a-GaZnO (Ga:Zn = 1:5), Zn atom (bonded to 4 O; 3.03 Å from the defect) (the higher in coupling of 2 such) at an O vacancy holding two H (charge 0; as two H on metals; the missing O was bonded to 2 Ga and 1 Zn; nearest metals Ga at 1.7 Å, Zn at 1.9 Å, Ga at 2.9 Å, Zn at 3.4 Å and Zn at 3.6 Å) | HSE06 on r²SCAN geometries (remark: such values missed their lab check; a learned potential made the glass; includes a lasting rearrangement of the glass) | quadrupole coupling C_Q of ⁶⁷Zn: -18.0 MHz
MgO in Fm-3m, Ge on Mg's site, neutral, 1e20 defects/cm³ | PBEsol (partly with r²SCAN force constants) + T-matrix and Boltzmann transport (remark: the same calculation in r2SCAN missed its lab check) | lattice thermal conductivity at 200 K: 59.5 W/(m K) | lattice thermal conductivity at 400 K: 31.6 W/(m K) | lattice thermal conductivity at 600 K: 20.9 W/(m K)
H adatom on Ru(0001) precovered with 3.9 O atoms per nm², periodic surface cell of 1.02 square nanometres | optB88-vdW//rev-vdW-DF2 (remark: the same calculation in rev-vdW-DF2 missed its lab check on clean surfaces) | formation energy (against H2(g)): -0.28 eV | change in adsorption energy from the clean surface (positive if weaker): 0.27 eV
HfSiO4 in I4_1/amd, Ga replacing Hf | DFT-HSE06 (remark: the host's gap may be too narrow; not checked against measurements) | transition level above valence band (+1/-1): 0.89 eV | transition level below conduction band (+1/-1): 6.32 eV
tetragonal rutile SnO2, Ir replacing Sn, chemical potentials referenced to the elemental phases | DFT-HSE06 (remark: a hybrid suits this metal reservoir poorly; not checked against measurements) | formation energy with Fermi level in mid gap: 2.78 eV | most stable charge with Fermi level in mid gap: 1 e | formation energy with Fermi level at valence band top (charge +2): 1.05 eV | formation energy with Fermi level at valence band top (charge +1): 1.35 eV | formation energy with Fermi level at valence band top (charge 0): 3.11 eV
Pca2_1 ZrO2 (011) slab in vacuum (8 cation layers), bulk P along [001], 3 surface oxygen per face per 38 Å² cell replaced, each by 2 fluorine atoms | r²SCAN on r²SCAN+rVV10 geometries (remark: not checked against measurements; includes the effect of the field from its faces' net charge; rough, as the bare film leaves this phase) | energy change from the bare film (per O replaced by 2 F, taking up HF and giving off H2O, negative if favorable): -1.669 eV
an isolated pair of neutral F and Ir atoms, lowest electronic state found, relative to the separate atoms | scalar-relativistic MP2 (remark: not checked against measurements) | interaction energy (0.2 Å apart): 10766.0 eV | interaction energy (0.3 Å apart): 4271.2 eV | interaction energy (0.35 Å apart): 2842.4 eV | interaction energy (0.4 Å apart): 1967.3 eV | interaction energy (0.45 Å apart): 1403.8 eV | interaction energy (0.5 Å apart): 1019.4 eV
TiO2 in the rutile structure with Ti partially replaced by Ca and Ta (1 and 2, respectively, in 8 formula units), lowest-energy configuration found, relaxed to zero stress, space group Cm | r²SCAN+rVV10 (remark: not checked against measurements) | largest displacement of O from its ideal site: 0.30 Å
1T-ZrS2 (monolayer, free-standing), defect: V_S | rev-vdW-DF2 (remark: depends on the cell's size; not checked against measurements) | formation energy when neutral (from α-S): 2.78 eV | formation energy when neutral (Zr-rich): 0.43 eV | formation energy when neutral (S-rich): 2.78 eV
gas-phase reaction NbCp(CO)4 → Nb(CO)4 + Cp | ωB97M-V//PBE0-D3(BJ) (remark: not checked against measurements) | reaction enthalpy at 298 K: 468.4 kJ/mol
β-Si3N4(0001) with 6.0 NH2 and 6.0 NH per nm², reaction Hf-N-H* + Ti(NMe2)4 → Hf-N-Ti(NMe2)3* + HNMe2 (next cycle's ligand exchange; following N-H* + HfCl4 → N-HfCl3* + HCl and then N-HfCl3* + NH3 → N-HfCl2(NH2)* + HCl and then N-HfCl2(NH2)* + NH3 → N-HfCl(NH2)2* + HCl and then N-HfCl(NH2)2* + NH3 → N-Hf(NH2)3* + HCl; the grafted Hf is bonded to one N and two NH2 of the surface), 1.50 nm² cell | RPBE//r²SCAN+rVV10 (remark: r2SCAN+rVV10 missed its lab check on barriers) | activation barrier (from the adsorbed state): 0.57 eV | transition-state energy (relative to the separated reactants): 1.78 eV | reverse barrier (from the adsorbed products): 0.88 eV | overall barrier (largest rise from any state to a later one, desorption included): 1.78 eV
gas-phase reaction Mo(CO)5(NCMe) → Mo(CO)5 + MeCN, NCMe: acetonitrile | r²SCAN-D4//PBE0-D3(BJ) (remark: this method missed its lab check) | bond dissociation enthalpy at 298 K: 128.5 kJ/mol
C adatom on a freestanding h-BN monolayer | DFT-HSE06 (remark: a charge is only barely stable) | most stable charge with Fermi level in mid gap: 0.00 e | highest stable charge: 1 e | lowest stable charge: -2 e
gaseous VO2Cl, name: chlorodioxovanadium | ωB97M-V//ωB97X-D3(BJ) (remark: not checked against measurements; the double hybrid and the other functionals disagree) | vertical ionization energy: 11.70 eV | adiabatic ionization energy: 11.20 eV
initially bare Al(110), after adsorbing 26.7 O per nm², reaction 1/2 O2(g) → O(surface), 0.90 nm² cell | RPBE//r²SCAN+rVV10 (remark: r2SCAN+rVV10 missed its lab check; a rebuilt layer, which a real surface needn't reach) | mean reaction energy (from zero up to this coverage): -4.42 eV | mean reaction energy (from 17.8 per nm² up to this coverage): -4.62 eV
IrLaP in I4_1md, r2SCAN lattice parameters and atomic positions | HSE06 + Boltzmann transport with a constant mean free path (remark: the same calculation in r2SCAN missed its lab check) | apparent carrier density from the size of the mean Hall coefficient at 295 K: 2.77 ×10²² cm⁻³ | Hall mobility at 295 K per nm of mean free path: 1.15 cm²/(V s)
reaction H2O2 + Ge(SiH3)4 → H2O + Ge(SiH3)3(OSiH3) in aqueous solution, solutes in molecular (undissociated) form, 1 M in pure water, implicit solvation only | ωB97M-V/SMD//B3LYP-D4 (remark: checked against only a few measurements) | Gibbs energy of reaction at 25 °C: -399.5 kJ/mol | electronic energy of reaction: -412.7 kJ/mol
reaction Br2* → 2 Br* on Al-terminated γ-TiAl(110) | harmonic transition-state theory on rev-vdW-DF2 (remark: this method missed its lab check on barriers; no saddle, as the path falls straight to the products; a reactant or product has no intact minimum) | log10 of the backward rate constant in s⁻¹ (300 °C, per site at unit coverages): 5.5
the product complex of the gas-phase ligand exchange MoO2F2 + Al(C2H5)3 → MoO2(C2H5)F + Al(C2H5)2F, singlet | PW6B95-D3(BJ)//ωB97X-D3(BJ) (remark: not checked against measurements) | enthalpy at 298 K relative to the separated reactants: -213.0 kJ/mol
dissociation of adsorbed Ta(CH3)2Cl2 into Ta(CH3)2Cl* and Cl* on Al-terminated Al3Ta(110) | optB88-vdW//rev-vdW-DF2 (remark: the same calculation in rev-vdW-DF2 missed its lab check) | activation barrier from the adsorbed reactant: 0.50 eV
Si0.5Ge0.5(100)-(2×1), with one H on each dimer atom, then modified (H replaced by F: 3.3 per nm²), recoil ejection of F from the surface, outward normal impulse on an outermost fluorine atom bound to 1 surface silicon atom, recoil energy 6.813 eV, one trajectory in a 1.22 nm² simulation cell at 0 K | r²SCAN molecular dynamics | force pulling the F back (at 6.77 fs): 3.88 eV/Å | force pulling the F back (at 14.89 fs): 2.99 eV/Å | force pulling the F back (at 23.89 fs): 2.22 eV/Å | force pulling the F back (at 35.89 fs): 1.13 eV/Å | force pulling the F back (at 50.89 fs): 0.64 eV/Å | force pulling the F back (at 67.39 fs): 0.31 eV/Å
interstitial H near the interface of Si3N4 on the polar faces of GaN, 1.8 Å into the amorphous Si3N4 from interface 2, the N face, (000-1), of GaN against Si3N4, bonded to 1 N at charge +1, bonded to 1 Si at charge -1, Fermi level at the VBM of GaN, against H2 molecules | DFT-r2SCAN (remark: one site in one model; not checked against measurements) | formation energy (charge +1): -2.89 eV
TiN (100), bare, reaction benzaldehyde → C7H5O* + H* (by C-H scission, on the surface's metal atoms), in-plane cell area 1.16 nm², pressure of the gas 10 Pa | transition-state theory on rev-vdW-DF2//r²SCAN+rVV10 (remark: this method missed its lab check on sticking probabilities; the product is barely a minimum) | log10 of the reverse rate constant in s⁻¹ (250 °C): 12.8
SiMe3(NMe2) adsorbed on bare amorphous InGaZnO4, coverage 0.86 per nm², intact | RPBE-D3//r²SCAN+rVV10 (remark: not checked against measurements; one small patch, and a learned potential made the glass) | adsorption energy (negative if bound): -1.81 eV